{"formula": "(-111)-oriented monoclinic HfO2 with a hydroxylated surface holding 2.3 terminal OH, 2.3 bridged OH and 2.3 H2O per square nanometre", "case": "O atom (in CHO2; bonded to C, and to Hf of the surface) of reacted HCOOH (split into CHO2 (on Hf) and H (on O)), at a coverage of 0.76/nm²", "xc": "r²SCAN ΔSCF on r²SCAN+rVV10 geometries", "remark": "not checked against measurements; other products may be lower", "ΔE_B(O 1s) relative to C-bonded O in HCOOH gas [eV]": -1.94, "initial-state contribution to the O 1s core-level shift relative to O bonded to C in gas-phase HCOOH [eV]": 0.04, "final-state effect on the O 1s core-electron binding energy shift from O bonded to C in gaseous HCOOH [eV]": -1.98}
{"formula": "the gas-phase silylation Rh(C2H4)2(acac) + Si2H6 → Rh(C2H4)2(SiH3) + SiH3OC(CH3)(CHC(CH3)(O))", "case": "acac: acetylacetonate", "xc": "ωB97M-V//ωB97X-D3(BJ)", "remark": "not checked against measurements; a far lower saddle may exist", "relative enthalpy ΔH of the singlet TS in step 2 of 2 at 298 K (separated reactants as zero) [kJ mol⁻¹]": 25.6}
{"formula": "O vacancy with 2 N in place of 2 O beside it near the interface of amorphous HfO2 on amorphous In2O3", "case": "0.0 Å into the a-HfO2 from interface 1", "xc": "r2SCAN", "remark": "one site in one model; shallow levels aren't counted; the defect moves or rebonds away from this site; includes a wider rearrangement of the stack", "stable charge state at the VBM of amorphous In2O3 [e]": 4, "stable charge state with the Fermi level at the conduction band minimum of a-In2O3 [e]": 3}
{"formula": "the first transition state in the aqueous cleavage of the Si-C bond of Si(OH)3-C≡CH (a cluster model of a low-k film, as made or after a plasma) by OH⁻", "case": "3 further explicit waters, etchant at 1 mol/L, associative path; at this point: Si-O forms and H transfer", "xc": "ωB97M-V/SMD//B3LYP-D4", "Wiberg bond index (WBI) for the Si-C bond to the departing group": 0.71, "net atomic charge of the silicon centre from intrinsic atomic orbitals [e]": 1.77, "IAO atomic charge on the departing C atom [e]": -0.45, "Wiberg index for the partially formed Si-O bond": 0.21}
{"formula": "isolated neutral Ag–Sn atom pair", "case": "lowest state found, head-on (180° c.m. scattering), c.m. energies", "xc": "scalar-relativistic LDA", "remark": "not checked against measurements", "distance of closest approach at 1000 eV [Å]": 0.715, "distance of closest approach at 3000 eV [Å]": 0.517}
{"formula": "gaseous GaH2F⁻", "case": "doublet, anion of: fluorodihydridogallium", "xc": "ωB97X-D3(BJ)", "net atomic charge of gallium in the Hirshfeld scheme [e]": -0.12, "Hirshfeld (stockholder) charge of each H atom [e]": -0.22, "net atomic charge of fluorine in the Hirshfeld scheme [e]": -0.44, "spin population (Hirshfeld) of the gallium atom": 0.81, "Hirshfeld spin population on each H atom": 0.07, "spin population (Hirshfeld) of the fluorine atom": 0.05}
{"formula": "the first intermediate in the aqueous cleavage of the Si-Ge bond of Si(GeH3)2F-GeH3 (a cluster model of SiGe) by water", "case": "3 further explicit waters, in pure water, associative path; at this point: adduct", "xc": "ωB97M-V/SMD//B3LYP-D4", "Wiberg bond index (WBI) for the Si-Ge bond to the departing group": 0.94, "net atomic charge of the silicon centre from intrinsic atomic orbitals [e]": 0.74, "IAO atomic charge on the departing Ge atom [e]": 0.18, "WBI(Si–O, new bond)": 0.44}
{"formula": "monoclinic HfO2(001)/amorphous SiO2 stack", "case": "Si atom (bonded to 4 O at 1.59 to 1.73 Å; 3.2 Å from the defect's centre; 0.9 Å into the amorphous SiO2 from the interface) at an O vacancy (charge +2; 3.5 Å into the amorphous SiO2 from the interface) in a stack", "xc": "r²SCAN ΔSCF on HSE06 geometries", "remark": "atoms' shifts narrowly missed their lab check; one small model of the interface; includes a wider rearrangement of the stack; atoms move off their sites; the frozen core made Si's shifts 12% too large in test molecules", "Si 2p core-level shift (CLS) referenced to the same atom in the defect-free cell [eV]": 1.40}
{"formula": "Si (elemental silicon)", "case": "In-O pair (In_Si–O_i), charge 0, spin 1/2, about Cs symmetry, nucleus: Si with 4 Si at 2.35 to 2.37 Å, 3.73 Å from the atom with the most spin, mean of 2 alike", "xc": "DD-PBE0 on HSE06 geometries", "remark": "the isotropic part lacks core polarization", "²⁹Si isotropic hyperfine coupling constant [MHz]": -17.1, "b(²⁹Si) (A∥ = a + 2b) [MHz]": -4.38}
{"formula": "bare (111)-oriented copper surface", "case": "Cl atom (bonded to 3 Cu of the surface; one of 3 alike) of the adsorbed product of the step MoCl3* → MoCl2* + Cl* (earlier: MoCl5 dissociates at its bond to Cl, then the fragment gives Cl to the face), at a coverage of 1.14/nm²", "xc": "r²SCAN ΔSCF on r²SCAN+rVV10 geometries", "remark": "its lab check passed, but had no case like this; the product may have lower forms", "Cl 2p3/2 binding energy (referenced to the Fermi level, calibrated to one measured line) [eV]": 198.30}
{"formula": "a-In–Ga–Zn–O with cation ratio In:Ga:Zn = 1:1:4", "case": "O atom (bonded to 4 Zn at 1.86 to 2.36 Å), quenched sample no. 2, free of defects", "xc": "HSE06 on r²SCAN geometries", "remark": "such values missed their lab check; a learned potential made the glass", "C_Q (e²qQ/h) of ¹⁷O [MHz]": -2.45}
{"formula": "single Ni atom on suspended single-layer 1H-MoTe2 with one V_Te in the top face", "case": "where the adatom comes to rest from above, 2D periodic sheet model with 62 atoms", "xc": "HSE06+rVV10 on r²SCAN+rVV10 geometries", "energy of the highest occupied state referenced to the atom-side vacuum level [eV]": -5.28, "LUMO level, with the atom-side vacuum level as zero [eV]": -4.00}